SiO2 on Si(001), model 4, Si dangling bond (backed by three Si, a model of the Pb1 centre) near the interface, 0.8 Å into the Si from interface 2, Fermi level at the VBM of Si, against H2 molecules by r²SCAN (remark: one site in one model; not checked against measurements) => formation energy from the H-passivated site (charge +1) 1.29 eV, formation energy from the H-passivated site (charge 0) 1.00 eV, formation energy from the H-passivated site (charge -1) 1.79 eV
aqueous Si-O scission with H2F3⁻ as the etching species (Si(OH)F2-OSiH3 cluster for SiO2), 3 further explicit waters, etchant at 1 mol/L, associative path by PBE0-D3(BJ)/SMD//B3LYP-D4 (remark: this method missed its lab check) => Gibbs energy of the third intermediate relative to the separated reactants (adduct, 25 °C) -12.0 kJ/mol, Gibbs energy of the fourth intermediate relative to the separated reactants (adduct, 25 °C) -11.0 kJ/mol, Gibbs energy of the fifth transition state relative to the separated reactants (Si-O breaks and H transfer, 25 °C) 11.7 kJ/mol, Gibbs energy of the product complex relative to the separated reactants (25 °C) -30.8 kJ/mol
amorphous InGaZnO4 of low density (4.75 g/cm³), In atom (with a share of the trapped electrons; neighbours O at 2.12, 2.15, 2.18 and 2.32 Å; nearest metal Ga at 2.81 Å; 1.89 Å from the defect) at an O vacancy (charge 0; the missing O was bonded to 1 In and 2 Ga; nearest metals Ga at 1.5 Å, In at 1.9 Å, Ga at 2.7 Å, Zn at 3.2 Å and Zn at 3.3 Å) by LAK ΔSCF on r2SCAN geometries (remark: not checked against measurements; a learned potential made the glass) => core-level In 3d binding-energy shift (relative to its element's mean in the defect-free film) -0.27 eV
gas-phase DEA reaction FeF2(CO)2 + e⁻ → FeF(CO)2⁻ + F by PBE0-D3(BJ)//ωB97X-D3(BJ) (remark: not checked against measurements) => thermochemical threshold energy at 0 K 2.47 eV
near-interface As dangling bond in Al2O3/In0.5Ga0.5As(110) with two As-Ga back bonds and one As-In back bond, 1.0 Å into the In0.5Ga0.5As from interface 2, the lower (110) face of In0.5Ga0.5As against Al2O3 by HSE (remark: one site in one model) => net spin moment (charge state 0) 1 μB, length of the As atom's shortest bond, to Ga (charge state 0) 2.443 Å, intrinsic atomic orbital (IAO) charge of the As atom (charge state 0) -0.08 e, largest Hirshfeld spin of one atom, on As (charge state 0) 0.57 μB
Zn impurity at the bcc-Mo Σ11(332)[1-10] STGB, most stable site, one solute atom per 0.93 nm² by r²SCAN => shortest Zn-Mo distance from the solute 2.54 Å, Bader charge of the Zn solute -0.39 e, Voronoi volume of the Zn solute 15.5 Å³
substitutional Sn at the Al site of the Σ5 (310)[001] symmetric tilt grain boundary in CsCl-type RuAl, one solute atom per 0.84 nm² by RPBE (remark: not checked against measurements) => Rice-Wang change in the work of separation per solute atom (negative if embrittling) (solute left where the cleavage finds it) -0.83 eV
interstitial H near the interface of SiO2 on 4H-SiC(1-100), 0.1 Å into the 4H-SiC from interface 1, bonded to 1 O at charge +1, bonded to 1 O at charge -1 by HSE (remark: one site in one model; its depth differs with its charge) => net spin moment (charge state +1) 0.00 μB, length of the H atom's shortest bond, to O (charge state +1) 1.042 Å, intrinsic atomic orbital (IAO) charge of the H atom (charge state +1) 0.40 e
vapor-phase InH2(OH) splitting into neutral InH2 and OH fragments by ωB97M-V//ωB97X-D3(BJ) (remark: not checked against measurements) => bond dissociation energy at 0 K 3.93 eV
zinc blende ZnO with Li on 4.17% of the cation sites and Ga on 4.17% of the cation sites, stress-free, one quasi-random Zn44Li2Ga2O48 cell by r²SCAN (remark: not checked against measurements) => lattice constant a 4.545 Å
clean GaN(0001)-(2×2) surface with Ga adatoms, reaction PH3(g) → PH2* + H* (dissociative adsorption; PH2 goes to the Ga rest atom and H to the Ga adatom) at an adatom and the nearest rest atom (bare Ga and bare Ga), 1.05 nm² cell by r2SCAN+rVV10 => Bader charge of the reacting P atom at the transition state 0.83 e, Bader charge of the reacting H atom at the transition state -0.11 e
gas-phase reaction MoO2Br2 + cyclo[OSiH2OSiH2] → MoO2(OSiH2OSiH2Br)Br, second reactant: a molecular model of a siloxane ring of two Si; surface modeled: silica by ωB97X-D3(BJ) => Mo-Br distance (reacting bond in the first reactant) 2.38 Å, Mo-Br Mayer bond order (reacting bond in the first reactant) 1.03, Hirshfeld charge on the Mo in the first reactant 0.83 e, Si-O distance (reacting bond in the second reactant) 1.68 Å, Si-O Mayer bond order (reacting bond in the second reactant) 1.06, Hirshfeld charge on the Si at the reaction site in the second reactant 0.5 e
SiHCl3 adsorbed on a freestanding MoS2 monolayer with one S vacancy per 16 top-layer S sites, coverage 0.72 per nm², intact by r2SCAN+rVV10 (remark: not checked against measurements) => adsorption energy (negative if bound) -0.42 eV
amorphous In-Zn oxide (In:Zn = 1:3), O atom (bonded to 1 In and 4 Zn; 3.32 Å from the defect) at an O vacancy holding one H (charge +1; as H on metal; the missing O was bonded to 1 In and 3 Zn; nearest metals Zn at 1.9 Å, Zn at 2.0 Å, In at 2.3 Å, Zn at 2.4 Å and Zn at 3.1 Å) by HSE06 on r2SCAN geometries (remark: such values missed their lab check; a learned potential made the glass) => quadrupole coupling C_Q of ¹⁷O 2.33 MHz
amorphous oxide with a metal composition of In:Ga:Zn = 2:1:2, Zn atom (bonded to 4 O; 3.59 Å from the defect) at interstitial H (charge -1; as H on metal; nearest metals Zn at 1.7 Å, In at 1.8 Å, In at 2.4 Å, In at 3.1 Å and Zn at 3.6 Å) by HSE06 on r2SCAN geometries (remark: such values missed their lab check; a learned potential made the glass; usually not the lowest form at this charge) => quadrupole coupling C_Q of ⁶⁷Zn -24.8 MHz
Sb-for-Si substitution at an undercoordinated Si site (three Si–N back bonds, one dangling bond) near the interface in SiO2-capped Si3N4, 2.0 Å into the amorphous Si3N4 from interface 1 by r²SCAN (remark: one site in one model; not checked against measurements) => passivation reaction energy (negative if exothermic) exchanging atoms with rhombohedral Sb and Si (Fermi level at mid-gap of amorphous Si3N4) 1.03 eV